{"formula": "C50H48N6S2", "sg": "P-1", "xc": "r2SCAN+D3(BJ)", "remark": "doubtful: the cell isn't fully relaxed", "conduction-band effective mass [mₑ]": 2.27}
{"formula": "PbP₂O₆F₂", "sg": "P-3", "xc": "DFT-LDA", "conduction-band effective mass [mₑ]": 1.50}
{"formula": "C20H28Br2O4", "sg": "P21/c", "case": "at 2 GPa", "xc": "optB86b-vdW", "remark": "doubtful", "conduction-band effective mass [mₑ]": 8.09}
{"formula": "Ge2AlTaO6", "sg": "R-3", "xc": "r2SCAN+rVV10", "conduction-band effective mass [mₑ]": 1.54}